DFT results

formula	space group	case	observed	functional	remark	result
HfNbTi2N2	Pm	on the lattice of HfZrTi2N2	-	HSE06	-	density of states N(E) averaged over approximately E_F ± 0.2 eV 0.332 states/eV per atom
Mn3PtC	#115	-	-	HSE06	doubtful	magnetization M 0.00 μB/atom
Ga2Al5P7	#160	-	-	PET-OMat-S+D3(BJ) (machine-learned potential)	-	E_f -0.53 eV atom⁻¹
SiCN2	#31	-	-	r²SCAN+D3(BJ)	-	hole effective mass (harmonic mean over directions) 0.583 m_0; highest phonon frequency at q = 0 for the cell used in the calculation 1198 1/cm; mixing energy relative to CN and SiN in the Pnnm structure 249.0 meV/atom
TiMnRhPb	#216	-	-	HSEsol	doubtful	theoretical band gap E_g 0.44 eV
TaPt2S3Te2Se	#8	-	-	r²SCAN+D3(BJ)	-	mass per unit volume 8.383 g/cm³; average distance from each atom to its closest neighbor 2.462 Å; length of lattice vector a 13.08 Å; length of lattice vector b 3.620 Å; lattice parameter c 8.721 Å; conventional unit-cell parameter β 106.1 deg
alpha-AgGaO2	-	+6.75% shear deformation between [1-100] and [11-20]	unstrained AgGaO2 (β, cristobalite structure, Pna21): band gap 2.18 eV	M06	-	theoretical smallest direct gap 4.043 eV
MgZrPd2	#225	-	-	HSE06	-	E_f -0.81 eV atom⁻¹
RaAlInTe4	#23	uniaxial strain ε = +2.4% along [100]	-	PBEsol	-	cell volume per atom 36.9 Å³/atom
ordered Zn0.75Hg0.25S0.75Se0.25	#6	-	-	r2SCAN	-	theoretical band gap E_g 1.11 eV
Ca2LaRuO6	#2	fixed Ba2LaRuO6 cell	-	WC	doubtful: the cells may differ in a second way, such as a distortion that only some of them made, so their differences needn't come from the stated change	theoretical band gap E_g 0.43 eV
CaPb2SnTe4	#10	-	-	PBEsol	doubtful	hole effective mass (harmonic mean over directions) 0.075 m_0